Calculated properties

When GeSi3C3Sn in C2, #5 is calculated with PBEsol, the lattice parameter a is 10.63 angstrom, the unit-cell parameter b is 4.789 angstrom, the c-axis length is 9.584 angstrom, the mass density is 4.683 g/cm^3, the average nearest-neighbour interatomic distance is 1.989 angstrom and the cell angle beta (conventional cell) is 115.0 deg. When calcite-type ferric borate (-0.8% uniaxial strain along [0001]) is calculated with MACE-MPA-0 (machine-learned potential) (remark: not the ground state), the energy relative to the unstrained structure is 0.346 meV atom⁻¹ and the axial stress under uniaxial loading (tensile positive) is -1.503 GPa. When ordered Al0.75In0.25As in P-43m, #215 (-0.5% uniaxial strain along [110]) is calculated with MACE-MPA-0+D3(BJ) (machine-learned potential), the energy relative to the unstrained structure is 0.157 meV atom⁻¹ and the axial stress under uniaxial loading (tensile positive) is -0.421 GPa. We ran LDA on CdZnAsF in P-6m2, #187 (at 6 GPa) and found that its V/N is 18.8 Å³/atom. In experiments on CaTiO3 (Pnma), the band gap is 3.5 eV (approximate value). We ran r2SCAN on calcium titanium oxide (CaTiO3) in P4mm, #99 and found that its calculated E_g is 2.63 eV. Experimentally, C (diamond, Fd-3m) at ambient pressure has a smallest direct gap of 7.4 eV (single crystal, 300 K, type IIa, optical). We ran GW (G0W0 from PBE) on carbon (C) in Fd-3m, #227 (at 8 GPa) and found that its calculated lowest direct band-gap energy E_dir is 7.432 eV. When AcN in P63mc (+0.75% biaxial strain in the (0001) plane) is calculated with PET-OMat-S (machine-learned potential), the lowest zone-center optical phonon frequency (negative if imaginary) is 62.36 1/cm. When Ni3Cu5 in P2/m, #10 (-1.5% biaxial strain in the (010) plane) is calculated with PBE (remark: doubtful), the electronic density of states near the Fermi level (within about 0.2 eV) is 0.838 states/eV per atom. When B2 iron monoaluminide (+1.2% biaxial strain in the (001) plane) is calculated with LDA, the lowest zone-center optical phonon frequency (negative if imaginary) is 355.1 1/cm. We ran PBEsol on CeMg2Si2-type BaPd2As2 and found that its V/N is 21.2 Å³/atom. When Nb2WMoSe8 in Pmm2 (+1% biaxial strain in the (010) plane) is calculated with r2SCAN+D3(BJ), the V/N is 21.6 Å³/atom. We ran r2SCAN on ScPb2TaO6 in Amm2 and found that its calculated lowest direct band-gap energy E_dir is 3.328 eV.